Calculated properties

DFT (r2SCAN) gives Ca3Pd8In (R3m, #160) a second-order elastic constant C11 of 164 GPa, a second-order elastic constant C12 of 85.1 GPa, a second-order elastic constant C13 of 77.8 GPa, a second-order elastic constant C33 of 177 GPa, a second-order elastic constant C44 of 33.0 GPa and a second-order elastic constant C14 of -5.9 GPa.

DFT (r2SCAN) predicts that Y3Cu4Ge4 (Immm, #71) has a second-order elastic constant C11 of 208 GPa, a second-order elastic constant C12 of 71.1 GPa, a second-order elastic constant C13 of 51.9 GPa, a second-order elastic constant C22 of 186 GPa, a second-order elastic constant C23 of 52.7 GPa and a second-order elastic constant C33 of 214 GPa.

DFT (r2SCAN) gives Gd3BiO7 (P-1) a second-order elastic constant C24 of 1.8 GPa, a second-order elastic constant C25 of 0.0 GPa, a second-order elastic constant C26 of 8.2 GPa, a second-order elastic constant C34 of 7.8 GPa, a second-order elastic constant C35 of -9.0 GPa and a second-order elastic constant C36 of 6.4 GPa.

DFT (r2SCAN) predicts that BaLa2WO7 (P2_1/c, #14) has a second-order elastic constant C11 of 138 GPa, a second-order elastic constant C12 of 73.0 GPa, a second-order elastic constant C13 of 78.3 GPa, a second-order elastic constant C22 of 174 GPa, a second-order elastic constant C23 of 69.3 GPa and a second-order elastic constant C33 of 202 GPa.

r²SCAN+rVV10 predicts that C10H20O2Si (P-1, #2) has a second-order elastic constant C11 of 35.4 GPa, a second-order elastic constant C12 of 0.9 GPa, a second-order elastic constant C13 of 5.3 GPa, a second-order elastic constant C22 of 30.1 GPa, a second-order elastic constant C23 of 11.5 GPa and a second-order elastic constant C33 of 19.4 GPa.

DFT (r2SCAN) gives HfCoNiZn (F-43m, #216) a second-order elastic constant C11 of 225 GPa, a second-order elastic constant C12 of 129 GPa and a second-order elastic constant C44 of 94.3 GPa.

DFT (r2SCAN) gives Fe5Pd7 (C2/m, #12) a second-order elastic constant C46 of 20.5 GPa.

DFT (r2SCAN) gives NiAgZn4 (C2/m, #12) a second-order elastic constant C44 of 71.7 GPa, a second-order elastic constant C55 of 51.5 GPa, a second-order elastic constant C66 of 77.0 GPa, a second-order elastic constant C15 of -20.8 GPa, a second-order elastic constant C25 of -8.1 GPa and a second-order elastic constant C35 of 30.9 GPa.